| compound | symmetry | system | functional | remark | result |
|---|---|---|---|---|---|
| wurtzite AlN | P63mc | C on N's site next to Ge on Al's site, charge -2, atom: Ge with 1 C at 1.96 Å and 2 N at 2.06 Å, part of the defect | HSE06 ΔSCF on r2SCAN geometries | such values missed their lab check | Ge 2p core-level binding energy shift relative to substitutional Ge on the Al site in charge state +1 -3.76 eV |
| Si0.5Ge0.5 grown pseudomorphically on Si(001) | - | Ge atom (bonded to 2 Ge at 2.46 Å and 1 Si at 2.46 Å; 2.1 Å from the defect's centre; 4.7 Å into the Si0.5Ge0.5 from the interface) at a Si vacancy (charge -2; 3.5 Å into the Si0.5Ge0.5 from the interface) in a stack | r2SCAN ΔSCF on HSE06 geometries | atoms' shifts narrowly missed their lab check; one small model of the interface | Ge 2p XPS peak shift towards higher binding energy from the mean peak position inside defect-free Si0.5Ge0.5 -0.92 eV |
| diamond-cubic germanium | Fd-3m | (Bi_Ge–H_i) defect complex, at the measured lattice, charge 0, atom: Ge with 1 H at 1.59 Å, 3 Ge at 2.42 Å and 1 Bi at 3.02 Å, 1.6 Å from the defect | HSE06 ΔSCF on r2SCAN geometries | such values missed their lab check; one k-point can split like atoms by about 0.3 eV | Ge 2p core-level shift relative to the perfect crystal -0.19 eV |
| GeO2/Ge(001) | - | Ge atom (bonded to 3 Ge at 2.48 to 2.54 Å; 4.7 Å from the defect's centre; 2.1 Å into the Ge from the interface) at interstitial H (charge -1; 5.0 Å into the Ge from the interface) in a stack | r2SCAN ΔSCF on HSE06 geometries | atoms' shifts narrowly missed their lab check; one small model of the interface | Ge 2p CLS vs. the average BE inside defect-free Ge -0.82 eV |